Calculated properties

formula & space group & case & theory & remark & result \\
\hline
LaYBiTe & R3m & - & r2SCAN+SOC & doubtful: it includes the strain energy of another functional's geometry & ΔE$_f$ -1.46 eV per atom \\
Sc$_2$Co$_2$Zn & - & (100)-oriented film, with a thickness of about 10 Å, orientation given in the ordered crystal's own axes & DFT-PBEsol & - & unit cell dimension a 5.166 angstrom; lattice constant b 7.424 angstrom; average distance from each atom to its closest neighbor 2.409 angstrom; separation of the outermost nuclei along the surface normal 7.866 angstrom \\
triclinic In$_2$Ga$_5$Sb$_7$ & #1 & magnesium atom occupying an indium lattice site, 1-in-4 replacement & DFT-PBEsol & - & unit cell dimension a 6.228 angstrom; lattice constant b 7.629 angstrom; cell parameter along the c axis 9.770 angstrom; average distance from the impurity site to the 4 nearest atoms 2.768 angstrom; relative change in mean atomic volume -0.882 % \\
cubic LiSr$_4$Nb$_3$O$_{12}$ & #229 & - & MACE-MPA-0 (machine-learned potential) & - & compression modulus 118 GPa \\
orthorhombic La$_3$NbO$_7$ & #63 & cerium atom occupying a lanthanum lattice site (4-fold site), 1-in-12 replacement & DFT-PBEsol & - & unit cell dimension a 11.09 angstrom; lattice constant b 7.506 angstrom; cell parameter along the c axis 7.715 angstrom; average distance from the impurity site to the 4 nearest atoms 2.344 angstrom; relative change in mean atomic volume -0.206 % \\
Ba2TiSnO6 & Fm-3m & neutral Ti interstitial, 40-atom cell & HLE16 & - & largest atomic spin magnetic moment 0.891 Bohr magnetons \\
trigonal Hf$_3$Zr$_2$TaN$_6$ & #156 & - & optB88-vdW & - & electronic DOS in a window of about ±0.4 eV centered on the Fermi energy 0.287 states/eV per atom \\
monoclinic Ba$_2$CoB$_2$O$_6$ & #12 & (100)-oriented surface, d$_{slab}$ = 4.2 Å & DFT-HSE06 & not the ground state & largest atomic spin magnetic moment 2.670 Bohr magnetons \\